Mg$_{2}$SiTe$_{4}$ in I$\bar{4}$2m, tetragonal | DFT (r2SCAN) | lowest optical phonon frequency at Γ (imaginary shown as negative): 47.09 1/cm | average lattice thermal conductivity at room temperature: 3.101 W/(m K) | 300 K lattice thermal conductivity (LTC) transverse to the c axis: 2.692 W/(m K) | κ$_{ph}$ ∥ c at room temperature: 3.919 W/(m K) | orientation-averaged phonon thermal conductivity at room temperature for isotopically pure material: 3.159 W/(m K)
FeIr$_{2}$Ni in I$\bar{4}$m2, tetragonal | DFT (r2SCAN) | lowest optical phonon frequency at Γ (imaginary shown as negative): 125.7 1/cm
HSnZr$_{3}$ in Pm$\bar{3}$m, cubic | MACE-MPA-0 (machine-learned potential) | lowest optical phonon frequency at Γ (imaginary shown as negative): 149.6 1/cm
Ba$_{2}$FO$_{3}$Sc in P4/nmm, tetragonal | DFT (r2SCAN) | lowest optical phonon frequency at Γ (imaginary shown as negative): 45.17 1/cm
LaAgSeS in P3m1 | HSEsol | lowest optical phonon frequency at Γ (imaginary shown as negative): 12.46 1/cm
LuVO4 in P2/c | DFT (PBEsol) | lowest optical phonon frequency at Γ (imaginary shown as negative): 85.30 1/cm | mean electronic dielectric constant ε$_{∞}$: 6.145 | zero-frequency electronic refractive index (directional average): 2.479
Ba$_{4}$FIN$_{2}$ in R$\bar{3}$m, rhombohedral | DFT (r2SCAN) | lowest optical phonon frequency at Γ (imaginary shown as negative): 26.24 1/cm
ordered Hg$_{0.6}$Zn$_{0.4}$Se$_{0.4}$Te$_{0.6}$ in R3m, rhombohedral | DFT (r2SCAN) | lowest optical phonon frequency at Γ (imaginary shown as negative): 15.12 1/cm
ordered Al$_{2}$Sb$_{0.5}$As$_{0.5}$Bi in I$\bar{4}$, tetragonal, at the lattice parameters of Ga$_{4}$SbAsBi$_{2}$ | DFT (PBEsol) | lowest optical phonon frequency at Γ (imaginary shown as negative): 47.75 1/cm
NiZr$_{3}$ in P4/mmm, tetragonal | hybrid DFT (HSE06) | lowest optical phonon frequency at Γ (imaginary shown as negative): 102.3 1/cm
ordered Ba$_{0.5}$Sr$_{0.5}$Mg in P4/mmm, tetragonal | MACE-MPA-0 (machine-learned potential) | lowest optical phonon frequency at Γ (imaginary shown as negative): 41.18 1/cm
epsilon-iron, ε$_{biax}$ = +1.5% in the (11$\bar{2}$0) plane | DFT (PBEsol) | lowest optical phonon frequency at Γ (imaginary shown as negative): 234.0 1/cm